* tetragonal potassium scandium telluride (KScTe$_{4}$) (P4/nbm, No. 125): PET-OMat-S (machine-learned potential) average volume per atom 32.9 Å3/atom
* cubic intermetallic Cr$_{3}$In (Pm$\bar{3}$n, No. 223): BEEF-vdW average volume per atom 13.8 Å3/atom